Simulation summary

Crystal & Symmetry & Case & Method & Remark & Result \\
\hline
gas-phase DEA reaction Ge(O)H2 + e⁻ → GeH2 + O⁻ & - & - & B2GP-PLYP-D3(BJ)//ωB97X-D3(BJ) & not checked against measurements & thermochemical threshold at 0 K 3.24 eV \\
amorphous indium gallium zinc oxide with an atomic ratio of In:Ga:Zn = 1:3:2 & - & O atom (neighbours Ga at 1.85 Å (which has 4 O), Ga at 1.88 Å (4 O), In at 2.12 Å (5 O); 2.57 Å from the defect) at an O vacancy (charge 0; the missing O was bonded to 1 In, 1 Ga and 1 Zn; nearest metals Zn at 1.5 Å, Ga at 1.6 Å, In at 2.5 Å, Ga at 3.1 Å and Ga at 3.1 Å) & LAK with a full core hole on r2SCAN geometries & such values missed their lab check; a learned potential made the glass & defect-induced shift of the same atom's O K-edge onset -0.38 eV; O K-edge XAS spectral centroid relative to that of the same atom in the absence of the defect -0.09 eV \\
hydroxylated (0001) surface of α-Al2O3 with a bridging OH density of 15.3 nm⁻² & - & reaction O-H* + SiMe2(NMe2)2 → O-SiMe2(NMe2)* + HNMe2 (first ligand exchange), 1.37 nm² supercell & r2SCAN+rVV10 & - & Bader net atomic charge on the reacting O atom, transition state -1.61 e; Bader net atomic charge on the reacting H atom, transition state 0.52 e; Bader net atomic charge on the reacting Si atom, transition state 3.01 e; Bader net atomic charge on the reacting N atom, transition state -1.33 e \\
the aqueous conversion of [In(C2H3O3)(H2O)4]²⁺ (octahedral, singlet, ligand bound by 1 alcohol OH and 1 carboxyl O, protonated at coordinated alcohol O) to [In(C2H3O3)(H2O)5]²⁺ (pentagonal bipyramidal, singlet, ligand bound by 2 carboxyl O, protonated at alcohol O) & - & balanced by liquid water; ligand, in any protonation state: glycolate & LC-ωPBE-D3(BJ)/SMD//B3LYP-D4 with no outer waters & not checked against measurements & ΔG⦵ at 25 °C 9.0 kJ/mol \\
the gas-phase reaction ZnBr2 + HF → ZnFBr + HBr & - & - & PBE0-D3(BJ) & not checked against measurements; the saddle lies below the separated products; the barrier from the reactants' complex may be much higher & Δ‡H (one step, 298 K, from separated reactants) 48.1 kJ/mol; entropy change from separated reactants to the transition state of one step (298 K, 1 bar) -114 J/(mol K) \\
gas-phase reaction CH3CH2OH + SiH(OSiH3)3 → H2 + Si(OSiH3)3(OCH2CH3) & - & second reactant: a molecular model of a hydride; surface modeled: silica & transition-state theory with Eckart tunneling on r2SCAN-D4//ωB97X-D3(BJ) & not checked against measurements & log10 of the high-pressure-limit rate constant (cm³ molecule⁻¹ s⁻¹) at 100 °C -28.9; log10 of the high-pressure-limit rate constant (cm³ molecule⁻¹ s⁻¹) at 200 °C -26.1; log10 of the high-pressure-limit rate constant (cm³ molecule⁻¹ s⁻¹) at 300 °C -24.2; log10 of the high-pressure-limit rate constant (cm³ molecule⁻¹ s⁻¹) at 400 °C -22.9 \\
CuAu-ordered Ga0.5Al0.5As & - & W_i, chemically ordered alloy & r2SCAN meta-GGA & - & d_NN(W–Ga) at q = +3 2.67 Å; d_NN(W–Ga) at q = +2 2.59 Å; d_NN(W–Ga) at q = +1 2.55 Å; d_NN(W–Ga) at q = 0 2.52 Å \\
[WF7]− in water & - & capped octahedral, singlet & B3LYP-D4/C-PCM with no outer waters & - & ZPE correction 42.0 kJ/mol; harmonic W–ligand symmetric stretching frequency 681 cm⁻¹; co-ordination number of the tungsten centre 7 \\
methylated amorphous SiO2 (a model of SiOCH), with 2.8 Si-CH3 and 1.4 OH per nm² & - & reaction RuCpEt(CO)2 → Ru(C5H5)Et(CO)* + CO (RuCpEt(CO)2 = dicarbonyl(cyclopentadienyl)(ethyl)ruthenium) at a full inhibitor layer of acetic acid (bound by AcOH + OH* → C2H3O2* + H2O; 0.7 per nm²), 1.45 nm² cell & rev-vdW-DF2//r2SCAN+rVV10 & not checked against measurements; one patch of a glass that a learned potential made; the slab may have a lower form & ΔE, separated reactants → adsorbed products 1.55 eV; ΔE_rxn (separated reactants → separated products) 1.78 eV \\
the reaction Ir(acac)3* + H* → Ir(acac)2* + Hacac* on Ir(211) & - & Hacac: acetylacetone (enol), acac: acetylacetonate & RPBE//rev-vdW-DF2 & the path may rise further; only an estimate, as no saddle converged & activation barrier from reactants adsorbed at infinite separation 2.52 eV \\
magnesium oxide & Fm-3m, #225 & V_Mg-V_O complex, lowest-energy configuration for each charge state & DD-r2SCAN & not checked against measurements & relaxation volume at charge -2, Fermi level at the top of the valence band 6.2 Å³; charge-state -2 relaxation volume, Fermi level pinned to the conduction band edge -14.5 Å³; lowest (most negative or least positive) strain derivative of the formation energy among defect orientations, (001) biaxial tension, charge state -2, Fermi level at the valence band maximum -115 meV/%; largest (most positive) strain derivative of the formation energy among defect orientations, (001) biaxial tension, charge state -2, Fermi level at the valence band maximum -89 meV/%; rate of change of the formation energy with uniaxial-stress tensile strain along [110], q = -2, Fermi energy at the valence band edge, lowest value over orientations -54 meV/%; maximum strain derivative of the defect formation energy over orientations, uniaxial tension along [110], charge state -2, Fermi level at the VBM -42 meV/% \\
adsorbate-free As-terminated Si(001) surface with 2×1 periodicity & - & reaction N (adatom) + As (top layer) → N (top layer) + As (adatom) (an adatom's exchange into the top layer), 2.36 nm² supercell & RPBE//r2SCAN+rVV10 & not checked against measurements & barrier height with respect to an intermediate 0.49 eV; reverse activation energy 1.40 eV \\
SiMe3(OMe) adsorbed on Ru(0001), with a full layer of H in fcc hollows & - & coverage 0.99 per nm², intact & r2SCAN+rVV10 & not checked against measurements & binding energy to the surface (negative if bound) -0.53 eV \\
titanium disilicide & Fddd, #70 & Br at a vacancy trap on the Si sublattice & r2SCAN+rVV10 on rescaled r2SCAN geometries & not checked against measurements & log₁₀ c_v for 50% Br trapping at 100 °C (c_v in vacancies per host atom) -66.4; log₁₀ c_v for 50% Br trapping at 400 °C (c_v in vacancies per host atom) -36.9; log₁₀ c_v for 50% Br trapping at 800 °C (c_v in vacancies per host atom) -23.2 \\
amorphous In-Ga-Zn oxide (In:Ga:Zn = 2:1:1) & - & In atom (bonded to 6 O; to 5 O without the defect; 2.57 Å from the defect) at interstitial H (charge +1; as a hydroxyl; nearest metals Zn at 2.4 Å, In at 2.6 Å, Zn at 2.6 Å, Ga at 2.7 Å and In at 2.8 Å) & LAK on r2SCAN geometries & such values missed their lab check, which had only other elements; a learned potential made the glass; includes a lasting rearrangement of the glass; the sign means little, as η is near 1 & ¹¹⁵In nuclear quadrupole coupling constant (C_Q) 148 MHz \\
gaseous ZnCl2 & - & name: zinc dichloride & ωB97X-D3(BJ) & - & Zn(center)–Cl(ligand) distance 2.083 Å; chlorine–zinc–chlorine angle 180 deg \\
*CH3C(CH)NH2 → *CH3C(C)NH2 + *H over Co(0001) & - & - & r2SCAN+rVV10//rev-vdW-DF2 & the same calculation in rev-vdW-DF2 missed its lab check & activation energy from the adsorbed reactant 0.67 eV \\
the reaction acac* → CH3C(O)CC(CH3)O* + H* on Ru/Si-terminated CsCl-type RuSi(110) & - & acac: acetylacetonate & rev-vdW-DF2 & - & C-H separation at the saddle point for the dissociating bond 1.61 Å; magnitude of the TS imaginary frequency with the slab atoms held fixed 736 cm⁻¹; net Bader charge on the adsorbate in the activated complex -0.99 e; ZPE(TS) − ZPE(reactant state) -0.14 eV \\
single Mo adatom on bare rutile TiO2(110) & - & unreacted with the surface & rev-vdW-DF2 & the same calculation in r2SCAN+rVV10 missed its lab check; depends on the slab's thickness & binding energy relative to the free atom (positive = bound) 3.04 eV \\
Si32P4O74 supercell representing PSG with Si/P = 8 & - & reaction P-O + H2O → P-OH + H-O of one molecule with one P-O bond, at a representative 1.54 Å P–O bond, attacked P coordinated by 4 O, leaving O by 1 P and 1 Si, P–O–Si angle 157° & PBE0-D3(BJ) on r2SCAN+rVV10 geometries & the glass is a bond-switching model & calculated electronic gap of the cell at k = 0 before the gas molecule enters 7.85 eV; calculated reactant-state energy gap of the cell at the Gamma point (molecule alongside) 7.86 eV; calculated cell bandgap at the Γ point after the reaction 7.67 eV \\
bare Si0.5Ge0.5(100), with buckled dimers (p(2×2)) & - & one impact of a neutral 50 eV Ar atom, incident at 75° from the normal, on a line that passes 1.98 Å from Ge at the top and 1.95 Å from Si 0.9 Å below the top, slab at 0 K, at the moment of the greatest force on the projectile & r2SCAN meta-GGA & not checked against measurements; one trajectory, not a mean & potential energy change ΔE_pot from the resting slab and far-off projectile 4.06 eV \\
cassiterite (tin dioxide) & - & Zn_Sn, lowest-energy configuration for each charge state & HSE06 hybrid DFT & the supercell may bias an open shell's anisotropy; not checked against measurements & linear strain dependence of the formation energy under in-plane biaxial tension on (001), defect charge -1, Fermi level pinned at the valence band edge -70 meV/%; dE^f/dε under [100] uniaxial tension, charge state -1, E_F = E_V -15 meV/% \\
iPrOH adsorbed on bare β-Ga2O3(010) & - & coverage 0.73 per nm², intact & r2SCAN+rVV10 & the surface is metastable, as it has a lower form & net charge of the adsorbed species by Bader partitioning 0.06 e; change in vacuum level on adsorption -0.72 eV \\
dissociation of gaseous GeHBr2⁺ into GeBr2 and H⁺ & - & - & ωB97M-V//ωB97X-D3(BJ) & not checked against measurements & energy of dissociation at 0 K 6.83 eV \\
transition structure for gas-phase silyl-group transfer between Co(CH2CHCH2)(CO)3 and SiH4 to form Co(SiH3)(CO)3 and CH3CHCH2 & - & singlet reaction channel & ωB97X-D3(BJ) & - & r(Co–C) for the bond being broken 2.11 Å; order of the breaking cobalt-carbon bond from Mayer analysis 0.74; r(H–Si) for the bond being broken 2.49 Å; order of the breaking hydrogen-silicon bond from Mayer analysis 0.05; forming Co–Si bond length 2.28 Å; Mayer bond order between the bond-forming Co and Si atoms 0.81 \\
wurtzite gallium nitride & P63mc, #186 & F_N, charge +1, spin 1/2, about Cs symmetry, nucleus: Ga with 3 N at 1.90 to 1.91 Å and 1 F at 2.07 Å, 3.44 Å from the atom with the most spin, mean of 2 alike & PBEsol on HSE06 geometries & this charge is never the stable one & C_Q(⁶⁹Ga) 72.6 MHz; Voronoi spin population of the atom 0.038 electrons \\
gaseous In(vinyl)3 & - & - & PBE0-D3(BJ) & - & d_In-C (central atom-ligand bond) 2.139 Å; q(In) of the central atom, IAO 0.91 e; Q_Bader of the central In 1.28 e \\
gas-phase ligand exchange Al(N(CH3)2)3 + BH3 → AlH(N(CH3)2)2 + BH2N(CH3)2 & - & - & PBE0-D3(BJ)//ωB97X-D3(BJ) & not checked against measurements & ΔH_rxn at 298 K -97.4 kJ/mol \\
gaseous Mo(CO)5(CNMe) & - & name: pentacarbonyl(methyl isocyanide)molybdenum & ωB97M-V//ωB97X-D3(BJ) & far from the other functionals & ionization energy without geometry relaxation 7.49 eV \\
breakdown of Mo(CH2CHCH2)(CO) already adsorbed on molybdenum (110) into Mo(CH2CHCH2)* and CO* & - & - & RPBE//rev-vdW-DF2 & this method puts whole depositions too far uphill & ΔE_rxn (species adsorbed separately) 0.66 eV \\
the reactant complex of the gas-phase reaction Hf(CH3O)3Cp + HOSiH2OSiH2OH → Hf(OSiH2OSiH2OH)(CH3O)2Cp + CH3OH & - & singlet; path: direct proton transfer from the second OH; second reactant: a molecular model of a pair of neighbouring silanols; surface modeled: silica & ωB97X-D3(BJ) & - & molar entropy at 298 K and 1 bar referenced to the isolated reactants -254.1 J/(mol K); O···Si separation in the additional bonding contact between the reactants 1.97 Å; O–Si Mayer BO (additional inter-reactant bond) 0.51; Hirshfeld fragment charge (first reactant) 0.15 e \\
gas-phase dissociation RhH(OAc)2⁺ → RhH(OAc) + OAc⁺ (rearranged) & - & - & ωB97M-V//ωB97X-D3(BJ) & not checked against measurements & energy of dissociation at 0 K 2.75 eV \\